We ran r2SCAN on Hg3O2Cl2 (#14) and found that its calculated least direct gap slope with log volume is 1.35 eV and its hydrostatic bulk modulus is 60.1 GPa.
We ran r2SCAN+rVV10 on C6H8MnN8O4 (Pnnm) and found that its calculated least direct gap slope with log volume is 1.39 eV, its log moment slope with log volume is 0.01 and its hydrostatic bulk modulus is 10.2 GPa.
When ZnSnVF6 (#163) is calculated with r2SCAN+U, the calculated least direct gap slope with log volume is -0.58 eV, the log moment slope with log volume is 0.01 and the hydrostatic bulk modulus is 70.9 GPa.
When Cs2CaCdP2 (#115) is calculated with r2SCAN+rVV10, the calculated least direct gap slope with log volume is -2.22 eV and the hydrostatic bulk modulus is 27.6 GPa.
We ran r2SCAN+rVV10 on WTe2 (P-6m2) and found that its calculated least direct gap slope with log volume is -0.39 eV and its hydrostatic bulk modulus is 30.3 GPa.
When C-type AlP3O9 is calculated with r2SCAN, the calculated least direct gap slope with log volume is -3.22 eV and the hydrostatic bulk modulus is 68.8 GPa.
When CuInHfS3 (#63) is calculated with r2SCAN, the calculated least direct gap slope with log volume is 5.53 eV and the hydrostatic bulk modulus is 39.6 GPa.
When CuPO3 (#148) is calculated with r2SCAN, the calculated least direct gap slope with log volume is 2.39 eV and the hydrostatic bulk modulus is 17.0 GPa.
We ran r2SCAN+rVV10 on CH4N3Rb (Pnma) and found that its calculated least direct gap slope with log volume is -5.69 eV and its hydrostatic bulk modulus is 28.3 GPa.
We ran r2SCAN on CuAlGeS4 (#82) and found that its calculated least direct gap slope with log volume is -3.30 eV and its hydrostatic bulk modulus is 52.9 GPa.
We ran r2SCAN on Sm3Si6N11 (#100) (remark: 4f levels left out) and found that its calculated least direct gap slope with log volume is -2.26 eV and its hydrostatic bulk modulus is 159 GPa.
We ran r2SCAN on AgRuF5 (#15) and found that its calculated least direct gap slope with log volume is 0.13 eV, its log moment slope with log volume is 0.17 and its hydrostatic bulk modulus is 12.3 GPa.
We ran r2SCAN on In10SnS14 (#6) and found that its calculated least direct gap slope with log volume is 1.94 eV and its hydrostatic bulk modulus is 39.2 GPa.
We ran r2SCAN+rVV10 on Ba2ScAlS5 (#36) and found that its calculated least direct gap slope with log volume is 1.05 eV and its hydrostatic bulk modulus is 49.1 GPa.
We ran r2SCAN on Ba2AuO3 (Cmcm) and found that its calculated least direct gap slope with log volume is -0.41 eV and its hydrostatic bulk modulus is 73.0 GPa.
We ran r2SCAN+rVV10 on Ag2HgGeTe3Se (#8) and found that its calculated least direct gap slope with log volume is -3.18 eV and its hydrostatic bulk modulus is 38.1 GPa.